## Sr2TiO4 (Pbam), on the lattice of Sr2HfO4
HSE06 results
calculated smallest direct gap: 4.181 eV

## tetragonal CsRbTe (P4/nmm), biaxially strained by +1.5% in the (001) plane
HSE06 results
calculated smallest direct gap: 2.612 eV

## rhombohedral Cd<sub>4</sub>MgSe<sub>2</sub>Te<sub>3</sub> (R3m)
PBEsol results
calculated smallest direct gap: 0.257 eV

## ScIn2N3 (P-3m1), -1.5% biaxial strain in the (0001) plane, other dimensions held
PBE0 results
calculated smallest direct gap: 3.070 eV

## InAl4Sb5 (Imm2)
PBEsol0 results
calculated smallest direct gap: 2.234 eV

## monoclinic AgMgInS<sub>3</sub> (Cm)
HSE06 results
calculated smallest direct gap: 1.807 eV

## trigonal ordered Hg<sub>0.25</sub>Zn<sub>0.75</sub>Se (P3m1), using the HgZn<sub>3</sub>S<sub>4</sub> cell parameters
HSE06 results
calculated smallest direct gap: 1.656 eV

## Fr2CsK3Br6 (C2/m)
rev-vdW-DF2 results
calculated smallest direct gap: 3.864 eV